DFT results

## FeMnPdPt (Imm2, no. 44)
HSE results
remark: doubtful: it relaxed to a cell whose proportions differ from the given one's by over 8%
volume: 15 Å3/atom

## In4IrPt3Sr2 (P-4m2, no. 115), at 3 GPa
r²SCAN results
mean density of states in a window of roughly ±0.2 eV centred on EF: 0.452 states/eV per atom

## Co2Ge2Hf (I4/mmm, no. 139)
MS0 results
mean density of states in a window of roughly ±0.2 eV centred on EF: 0.414 states/eV per atom

## Co4PtFe4 (I4/mmm)
GGA-PBEsol results
calculated band-gap energy: 0.0 eV

## Co2Ni3Al3 (Amm2), at 5 GPa
PBEsol+DMFT results
calculated band-gap energy: 0.0 eV

## CePd2Al3In5 (Cm), -3% biaxial strain in the (100) plane
PET-OMat-S (machine-learned potential) results
volume: 21 Å3/atom

## As3Ga7Sb4 (R3, no. 146)
HSEsol results
calculated band-gap energy: 0.8 eV

## AgAlCd2Se4 (Amm2, no. 38)
GGA-PBEsol results
remark: doubtful: it relaxed to a cell whose proportions differ from the given one's by over 8%
calculated band-gap energy: 0.0 eV

## CrHfPt6 (P4/mmm, no. 123)
rMS-RPBEl results
E_f: -0.7 eV/atom

## Au2GaInPt4 (P4/mmm, no. 123)
r²SCAN results
E_f: -0.3 eV/atom

## C2H8FN4O4P (Cc, no. 9), -2.4% uniaxial strain along [001], other dimensions held
HSE06+D3 results
calculated minimum direct band gap: 6.691 eV
strain energy: 0.822 meV/atom
uniaxial stress σ (positive in tension): -0.616 GPa

## As2Ba2Mg2O (I4/mmm, no. 139)
GGA-PBEsol results
volume: 23 Å3/atom

## Co2Ga3Ni (P4/mmm, no. 123)
r²SCAN results
volume: 12 Å3/atom

## rocksalt tantalum carbide, -2.4% biaxial strain in the (111) plane
HSE12 results
calculated band-gap energy: 0.0 eV

## C23H12F3NO6S4 (P-1, no. 2)
r2SCAN+D3(BJ) results
calculated band-gap energy: 1.1 eV

## Pd2CoIn (P4/mmm)
PBEsol+DMFT results
maximum dynamically screened moment of a d shell in the paramagnetic state: 1.902 Bohr magnetons
largest unscreened (instantaneous) d-shell local moment: 1.982 Bohr magnetons

## SrPbCr2O8 (I-4m2)
HSE06+BSE results
binding energy of the first direct exciton: 2.102 eV
energy of the lowest optically active exciton: 2.475 eV

## C4Cl3CoO4Sn (R3)
rVV10 results
remark: without LO-TO splitting
highest-frequency Γ mode without LO–TO splitting: 2076 cm^-1

## HgS4Se2Zn5 (P3m1, no. 156)
SevenNet-0 (machine-learned potential) results
lowest ω_opt(Γ) (< 0 if imaginary): 26.19 cm^-1

## C6Br4O6Ru2 (C2/m)
r2SCAN+D3(BJ) results
remark: doubtful
effective mass of electrons: 3.26 m0

## Ge3Si6Sn (Imm2, no. 44)
optPBE-vdW results
calculated minimum direct band gap: 0.213 eV

## alpha-tungsten trioxide (P4/ncc, no. 130), +1.2% uniaxial strain along [100]
optB88-vdW results
orientationally averaged effective hole mass (harmonic average): 1.621 m0

## Cu5Ni5PtW (Cm, no. 8), at 5 GPa
PET-MAD-S 1.6 (machine-learned potential) results
volume: 11 Å3/atom

## Mg7MnO8 (P4/mmm), -1% uniaxial strain along [110]
HSE results
calculated band-gap energy: 2.3 eV

## BGa3N2Sb2 (Pm, no. 6)
TM results
mean density of states in a window of roughly ±0.2 eV centred on EF: 0.220 states/eV per atom

## HfFeBC (P4/nmm), +4.5% biaxial strain in the (001) plane
PET-OMat-S (machine-learned potential) results
remark: not the ground state
volume: 11 Å3/atom

## HgMg2Se5Zn2 (I-4m2, no. 119)
HSEsol results
calculated minimum direct band gap: 1.773 eV

## N3Br (Cmc21), at 4 GPa
r2SCAN+D3(BJ) results
orientationally averaged effective hole mass (harmonic average): 3.818 m0

## CuAu-I ordered As2GaIn (P-4m2, no. 115)
r²SCAN results
elastic stiffness c33: 100.6 GPa
elastic stiffness c44: 46.85 GPa
ν_VRH: 0.262
estimated Vickers hardness (empirical correlation): 5.521 GPa
polycrystalline longitudinal sound velocity: 4.568 km s⁻¹
polycrystalline transverse sound velocity: 2.594 km s⁻¹

## chalcopyrite AgAlS2 (I-42d), at 3 GPa
HSE results
calculated band-gap energy: 3.3 eV
expt.: AgAlS2 (chalcopyrite, I-42d) at ambient pressure: band gap 3.13 eV

## Co2Cu2Mn3Pt (Fmm2, no. 42)
r²SCAN results
remark: doubtful: it relaxed to a cell whose proportions differ from the given one's by over 8%
volume: 13 Å3/atom

## Sn3GeSi2 (C2221)
SCAN results
calculated band-gap energy: 0.3 eV